Simulation summary

## VMnFe5Co (space group C2/m)
r2SCAN results
density: 7.75 g/cm³
energy above competing phases: 56 meV/atom
cohesive energy: 4.58 eV/atom
states at Fermi level: 0.45 per eV per atom

## MnScAsO6 (space group P312)
r2SCAN+U results
density: 4.88 g/cm³
energy above competing phases: 2 meV/atom

## alpha-germanium(II) telluride (space group R3m)
r2SCAN+rVV10 results
density: 6.11 g/cm³
cohesive energy: 3.31 eV/atom
measured: density = 6.14 g/cm³, cohesive energy = 589 kJ/mol (heats of formation)

## CdB4N4 (space group P-6m2)
r2SCAN+rVV10 results
density: 3.57 g/cm³
energy above competing phases: 39 meV/atom
cohesive energy: 6.29 eV/atom
states at Fermi level: 0.04 per eV per atom

## AlSeBr (space group R3m)
r2SCAN+rVV10 results
density: 3.78 g/cm³
energy above competing phases: -13 meV/atom
cohesive energy: 3.76 eV/atom
measured: AlSeBr (monoclinic, P21/m): density = 2.98 g/cm³

## LaSbSiO6 (space group P-31c)
r2SCAN results
density: 5.62 g/cm³
energy above competing phases: 34 meV/atom
cohesive energy: 5.83 eV/atom

## moly disulfide (space group P63/mmc)
LDA results
density: 5.21 g/cm³
energy above competing phases: -287 meV/atom
measured: density = 4.9982 g/cm³ (molybdenite, 299 K, X-ray diffraction)

## full-Heusler Co2TaSn
r2SCAN results
density: 11.93 g/cm³
energy above competing phases: 88 meV/atom
cohesive energy: 5.27 eV/atom
states at Fermi level: 0.25 per eV per atom

## CdZnMo3O8 (space group P63mc)
r2SCAN+U results
density: 6.46 g/cm³
energy above competing phases: 103 meV/atom

## germanium triphosphide (space group R-3m)
r2SCAN+D4 results
density: 3.87 g/cm³
energy above competing phases: 22 meV/atom
states at Fermi level: 0.20 per eV per atom

## MgTiSb2O8 (space group Immm)
r2SCAN results
density: 5.54 g/cm³
energy above competing phases: 29 meV/atom
cohesive energy: 5.12 eV/atom

## Be4AlSbTe4 (space group R3m)
r2SCAN+rVV10 results
density: 4.84 g/cm³
energy above competing phases: 42 meV/atom
cohesive energy: 3.59 eV/atom